Computed values

According to TPSS, a two-dimensional crystal of indium selenide InSe (biaxial in-plane strain ε = +1.5%) has an electron affinity of 4.58 eV.
At the HSE06@PBE level, a two-dimensional crystal of HfSeO (remark: doubtful) shows an electron affinity of 1.97 eV.
According to MS2, a two-dimensional crystal of GeBi2Te4 has an electron affinity of 4.19 eV.
According to HSE06@PBE, a sheet of AlTe has an electron affinity of 3.04 eV.